Simulation summary

Crystal & Symmetry & Theory & net magnetic moment μ [μ_B/atom] \\
\hline
Zn$_{2}$FeInO$_{5}$ (zinc iron indium oxide) & P6$_{3}$/mmc & DFT-HSE06 & 0.00 \\